compound & symmetry & case & theory & remark & result \\
\hline
Ta$_2$NiAl$_3$ & R$\bar{3}$m & - & GGA-PBEsol & - & electronic density of states near the Fermi level (within about 0.4 eV) 0.564 states/eV per atom \\
Lu$_2$BiO$_2$ & I4/mmm & - & HSEsol & - & electronic density of states near the Fermi level (within about 0.2 eV) 0.096 states/eV per atom \\
(100) LiRuO$_3$ surface & Pnma & slab thickness = 10.3 Å & HSE & doubtful: it includes the strain energy of another functional's geometry & surface energy 0.5 J/m^2 \\
B$_5$P$_2$As$_2$Sb & Imm2 & Ga-for-B substitution (GaB) (next to 2 As and 2 Sb), 1 of 25 replaced & DFT-LDA & doubtful: it includes the strain energy of another functional's geometry & substitutional energy 1.3 eV \\
Sr2MgPd4Sb3 & P-4m2 & neutral Pd vacancy (site 1 of 3), 30-atom cell, from the pure elements & GGA-PBEsol & - & formation energy 1.2 eV \\
CaMgAg$_5$ & I$\bar{4}$m2 & - & BEEF-vdW & - & heat of formation -0.2 eV atom⁻¹ \\
Y$_3$SnC & Pm$\bar{3}$m & Cd-for-Sn substitution (CdSn), 1 of 8 replaced & r²SCAN & - & lattice parameter a 4.892 Å; average nearest-neighbor distance at the 12-coordinate dopant site 3.445 Å; relative change in mean atomic volume 0.246 % \\
(010) K$_2$TlBr$_3$ surface & Immm & slab thickness = 16.3 Å & TASK & - & CBM depth below vacuum 0.4 eV \\
NaAlSe2 & I-42d & Br substituting for Se, 1 in 16 & GGA-PBEsol & doubtful: the moment doesn't fit the electron count, so bands are partly filled on this k-mesh & net spin magnetic moment per cell 0.750 μ_B; largest on-site spin moment 0.104 μ_B \\
Sb$_3$AsTe$_3$ & C2/m & neutral As-site vacancy (VAs), 42-atom supercell, elemental reference states & rVV10 & - & formation energy 1.6 eV \\
(100) Sr$_2$Cu$_2$Zn surface & Immm & slab thickness = 6.3 Å & GGA-PBEsol & - & surface energy 0.8 J/m^2 \\
ScAgZnAl & F-43m & (110) surface, 9.1 Å film & DFT-LDA & - & E$_{vac}$ − E$_F$ 4.4 eV \\
InGaP2 & Cm & (010) surface, 8.0 Å film & r2SCAN+SOC & doubtful: it includes the strain energy of another functional's geometry & surface energy 0.8 J/m^2 \\
Y$_6$Ga$_6$SeS$_2$ & C2/m & - & PET-MAD-S 1.6 (machine-learned potential) & - & G$_{Hill}$ 48.97 GPa; E$_{Hill}$ 120.8 GPa; maximum phonon frequency at Γ (simulation cell) 278.4 1/cm; alloy formation enthalpy from the R$\bar{3}$m parent compounds Y$_2$Ga$_2$Se and Y$_2$Ga$_2$S 3.106 meV/atom; polycrystalline Poisson's ratio ν (Hill average) 0.233; longitudinal acoustic velocity (polycrystalline average) 5.004 km s⁻¹ \\
BaAl2S4 & P4/nbm & (100) surface, 15.3 Å film & r²SCAN & - & CBM depth below vacuum 2.5 eV \\
(110) ScNi surface & Pm$\bar{3}$m & slab thickness = 13.3 Å & GGA-PBEsol & - & electronic density of states near the Fermi level (within about 0.2 eV) 0.726 states/eV per atom \\